{"formula": "orthorhombic LiAgIn2Se4", "sg": "Ama2", "xc": "optB88-vdW", "remark": "doubtful: it includes the strain energy of another functional's geometry", "formation energy [eV/atom]": -0.60}
{"formula": "monoclinic Ca2Ti2SnO8", "sg": "C2/m", "xc": "LC-ωPBE", "atomic volume [Å3/atom]": 12.8}